Calculated properties

According to r2SCAN with HSE06 band edges, Va_{S} in AgAlS2 [P3m1, #156] (1c site (2/3, 1/3, 0.26)) (remark: further charges may be stable; The perfect crystal gains by a distortion that a defect or a carrier set off in another calculation, so it is probably unstable at 0 K, and these numbers are for the undistorted form) has a transition level above valence band (+2/0) of 1.73 eV and a transition level below conduction band (+2/0) of 1.11 eV.